Computed values

Within r²SCAN, the (0001) facet of LaRh3 (space group No. 166) (a half layer of Rh termination above La) is found to have a displacement of surface rhodium atoms away from the middle of the slab of -0.17 Å. The (101) surface of Ti2Si (space group I4/mcm) (ending in Ti over Si) was studied in r²SCAN, where its displacement of surface titanium atoms away from the middle of the slab equals -0.15 Å. The (100) surface of Nb4O5 (space group P42/nmc) (ending in NbO2 over Nb2O) was studied in r²SCAN, where its displacement of surface niobium atoms away from the middle of the slab equals -0.03 Å and its displacement of surface oxygen atoms away from the middle of the slab equals 0.11 Å. The (001) facet of GaRhY (space group No. 62) (Ga termination above Rh) was studied in r²SCAN, where its displacement of surface gallium atoms away from the middle of the slab equals -0.14 Å.